DFT results

Calculations on the reaction Ge-O-H* + Sn(NMe2)4 → Ge-O-Sn(NMe2)3* + HNMe2 (next cycle's ligand exchange; following O-H* + GeCl4 → O-GeCl3* + HCl and then O-GeCl3* + H2O → O-GeCl2(OH)* + HCl and then O-GeCl2(OH)* + H2O → O-GeCl(OH)2* + HCl and then O-GeCl(OH)2* + H2O → O-Ge(OH)3* + HCl; the grafted Ge is bonded to one O of the surface) on (101) face of α-cristobalite (SiO2) bearing 4.9 single silanols (≡Si–OH) per square nanometre (1.63 nm² cell) with HSE06-D3(BJ)//r2SCAN+rVV10 yield a computed electronic gap of the thin slab model with its surface states prior to the reaction step of 7.57 eV, an ε_HOMO of the starting slab relative to the vacuum level of -9.00 eV, a lowest unoccupied eigenvalue of the slab prior to the step (E_vac = 0) of -1.44 eV, a computed E_gap (thin slab, incl. surface states, TS) of 4.51 eV, a computed thin-slab band gap including surface states after the reaction and removal of any gaseous product of 4.59 eV and a post-reaction HOMO level of the slab relative to E_vac (any gaseous by-product removed) of -6.01 eV.